LDA+SOC run on SrMg2H6 (space group P4/mmm, #123), neutral vacancy on the Mg sublattice (V_Mg), 72-atom simulation cell (remark: doubtful: the moment doesn't fit the electron count, so bands are partly filled on this k-mesh) finished: computed widest gap near the Fermi level = 1.910 eV, computed gap between filled and empty levels = 0.000 eV
HSE06 run on ordered K0.5Na0.5GeAs, (11-20)-oriented slab, ca. 8 Å thick finished: ionization energy = 3.5 eV
SevenNet-l3i5 (machine-learned potential) run on ordered Cd0.5Hg0.25Zn0.25Te (space group Pm, #6), neutral vacancy on the Hg sublattice (V_Hg), pure-element reservoirs, 32-atom supercell finished: formation energy = 0.7 eV
r2SCAN+rVV10 run on 4H-germanium (space group P63/mmc, #194), substitutional Zn atom (Zn_Ge) (site 2 of 2), substituted fraction x = 1/32 finished: computed gap between filled and empty levels = 0.000 eV
HSEsol run on titanium(II) chloride (space group C2/m, #12), 2D sheet, 1-layer finished: computed smallest direct gap = 1.081 eV
r2SCAN run on Nb3Mo3CoAl (space group R3), Pd substituting for Co, 1 in 4 finished: density of states within about 0.4 eV of the Fermi level = 0.869 states/eV per atom, spin polarisation near the Fermi level = 5.33 %, net spin moment of the cell = 8.034 μB, largest spin moment on one atom = 1.738 μB
PBEsol run on Cs2BiF6 (space group P-3m1, #164) finished: elastic constant C44 = 10.40 GPa, Poisson's ratio (Hill average) = 0.305, longitudinal speed of sound in a polycrystal = 2.499 km/s, transverse speed of sound in a polycrystal = 1.323 km/s, elastic Debye temperature = 161.4 K
LDA run on CaCdPH (space group P63mc, #186), (11-20) surface plane, film 10.5 angstroms in thickness finished: electron affinity = 3.3 eV
r2SCAN run on Pd5CuAl6 (space group P2/m), neutral H interstitial, 24-atom cell finished: density of states within about 0.4 eV of the Fermi level = 0.237 states/eV per atom
EV93 run on cuprous hexafluoroantimonate (space group R-3, #148), neutral Sb-on-Cu antisite (Sb_Cu), 32-atom simulation cell finished: density of states within about 0.4 eV of the Fermi level = 0.153 states/eV per atom, net spin moment of the cell = 3.257 μB, largest spin moment on one atom = 0.692 μB
N12-SX run on InGa2Al3P6 (space group C2, #5), (100) surface plane, film 11.7 angstroms in thickness (remark: doubtful: it includes the strain energy of another functional's geometry) finished: surface energy = 0.9 J/m2
r2SCAN+D4 run on Mg5ZnO6 (space group P4/mmm, #123) finished: computed widest gap near the Fermi level = 3.616 eV, computed gap between filled and empty levels = 3.616 eV
PBEsol run on CoNi3Al4 (space group Pmmm, #47) finished: density of states within about 0.4 eV of the Fermi level = 0.505 states/eV per atom
DD-r2SCANH run on orthorhombic beryllium silicon nitride (space group Pna21, #33), substitutional Sb on the Be site (Sb_Be), substituted fraction x = 1/8 (remark: doubtful: differences from other cells or methods may come from unequal k-meshes, smearings or other settings) finished: largest spin moment on one atom = 0.192 μB
r2SCAN run on Mg2GaSbN4 (space group Pmn21, #31), substitutional Hg on the Ga site (Hg_Ga), substituted fraction x = 1/4 finished: lattice constant a = 6.668 Å, lattice constant b = 5.914 Å, lattice constant c = 5.361 Å, mean distance from the doped site to its 4 nearest neighbours = 2.266 Å, change in volume per atom = 2.948 %
HSE06 run on ordered CdSnAs0.5Sb1.5 (space group C2, #5), substitutional Ag on the Cd site (Ag_Cd), substituted fraction x = 1/8 finished: substitution energy = 0.9 eV
PBEsol run on ordered AlP0.6As0.2Sb0.2 (space group R3m, #160), (11-20) surface plane, film 6.0 angstroms in thickness finished: electron affinity = 5.0 eV
r2SCAN run on Ni2AuCu8 (space group C2/m, #12), (001) surface plane, film 16.5 angstroms in thickness finished: surface energy = 2.2 J/m2
r2SCAN run on TiMoGa (space group I4mm, #107), substitutional Al on the Ga site (Al_Ga), substituted fraction x = 1/9 finished: lattice constant a = 3.298 Å, lattice constant c = 8.564 Å, mean distance from the doped site to its 10 nearest neighbours = 2.777 Å, change in volume per atom = 0.194 %
r2SCAN+D3(BJ)-ATM run on CuTa2O6 (space group P-1) (remark: not the ground state) finished: net magnetic moment = 0.1 μB/atom
r2SCAN+rVV10 run on VCoNi2Si5 (space group Imm2), (100) surface, 5.7 Å film finished: computed band gap = 0.0 eV
r2SCAN run on MgZrPdZn (space group F-43m, #216) finished: lattice constant a = 6.516 Å, density = 6.897 g/cm³, mean distance to the nearest neighbour = 2.822 Å, shortest distance between two atoms = 2.822 Å
r2SCAN run on MgCd2STe2 (space group Immm) finished: volume = 25 Å³/atom
r2SCAN run on ScHfIr2 (space group P4/mmm, #123), (110) surface plane, film 6.6 angstroms in thickness finished: density of states within about 0.2 eV of the Fermi level = 0.596 states/eV per atom